DFT results

1. VOCl, isolated sheet, in-plane εxx = εyy = +2%: DFT (PBEsol) density of states N(E) averaged over approximately EF ± 0.2 eV 0.765 states/eV per atom, spin polarization around the Fermi energy 99.63 %, max. atomic spin moment ms 1.854 Bohr magnetons, ΔE vs. the undeformed cell 7.729 meV atom⁻¹, avg. in-plane σ2D (tension > 0) 3.118 N/m
2. ordered MoS0.5Se1.5, isolated sheet: PBE0@PBE (remark: doubtful) E_vac − E_VBM 6.1 eV
3. Sr3Ru2SnO9 (Cmmm), (001) in-plane biaxial strain of -1.5%: DFT (PBE) (remark: doubtful) ΔE vs. the undeformed cell 7.137 meV atom⁻¹
4. Si4C3Ge (Cm), under uniaxial strain of -3% in the [100] direction: DFT (PBEsol) longest Si bond length in the first coordination shell 2.116 angstrom, strain averaged over the two transverse directions 0.800 %
5. Cd5HgS6 (Cm), (001) in-plane biaxial strain of +1.5%: DFT (PBEsol) ΔE vs. the undeformed cell 3.133 meV atom⁻¹, average in-plane stress (σxx + σyy)/2 (tensile > 0) 1.477 GPa
6. PtPdCo2Si4 (Pm): DFT (PBE) density of states at the Fermi energy 0.229 states/eV per atom
7. Na2Se (P6_3/mmc), in the Na2S lattice: DFT (PBE) elastic stiffness coefficient c33 41.61 GPa, elastic stiffness coefficient c44 19.34 GPa
8. SrPbTi2O6 (P4/mmm), +1% biaxial strain in the (001) plane: DFT (PBE) volume 12 Å³ per atom
9. Si3N4 (P6_3/m), at 15 GPa, starting from the P63/m structure: GFN1-xTB (tight binding) calculated E_gap 5.3 eV; vs experiment: Si3N4 (amorphous) at ambient pressure: band gap 5.0 eV (approximate value)
10. ordered Cd0.5Zn0.5O (P3m1): DFT (r2SCAN) (remark: doubtful: it includes the strain energy of another functional's geometry) ΔHf -1.3 eV per atom
11. HgZnPI (Pmm2): GW (G0W0@PBE) calculated E_gap 2.0 eV
12. ordered GeSe0.25S0.75 (Pm-3m): DFT (PBEsol) ΔHf -0.3 eV per atom
13. GeSi2 (C2/m), (001) in-plane biaxial strain of +1.5%: hybrid DFT (HSE06) calculated direct band gap 1.695 eV
14. Li2NbOsO6 (R3), -2.4% biaxial strain in the (0001) plane: DFT (PBEsol) (remark: doubtful) ΔE vs. the undeformed cell 7.643 meV atom⁻¹, average in-plane stress (σxx + σyy)/2 (tensile > 0) -5.129 GPa
15. Fe4Co (Fmmm), (001) in-plane biaxial strain of -1%: DFT (PBEsol) total magnetic moment per atom 2.2 μB/atom
16. Mn2Co4GeSb (R-3m), (0001) in-plane biaxial strain of -2%: PET-OMat-S (machine-learned potential) volume 12 Å³ per atom
17. BaPbRu2O6 (P4/mmm): DFT (r2SCAN) calculated E_gap 0.0 eV
18. Pb2SnTiO6 (Amm2): DFT (PBE) hole effective mass (harmonic mean over directions) 0.626 m_0
19. NbC (Fm-3m), in the ZrC lattice: PBEsol+SOC density of states at the Fermi energy 0.432 states/eV per atom, ⟨vF⟩ 7.039 10⁵ m/s
20. ScZnAlO4 (R3m), under biaxial strain of -3% in the (0001) plane, other dimensions fixed: rigid-ion Morse (force field) (remark: without LO-TO splitting) highest Γ-point phonon frequency 844 cm⁻¹
21. La2Al3Pb (Pmm2): DFT (PBEsol) ΔHf -0.4 eV per atom
22. Al2NP (R3m), (11-20) in-plane biaxial strain of +2%: DFT (LDA) volume 15 Å³ per atom
23. B4 MgO, under uniaxial strain of +1.6% in the [0001] direction: rigid-ion Morse (force field) lowest optical-branch frequency at the BZ center (negative for an imaginary mode) 151.9 cm⁻¹
24. SnSSe (Cm), under biaxial strain of +2% in the (001) plane, other dimensions fixed: PBE+D3(BJ) ΔE vs. the undeformed cell 5.027 meV atom⁻¹, average in-plane stress (σxx + σyy)/2 (tensile > 0) 1.641 GPa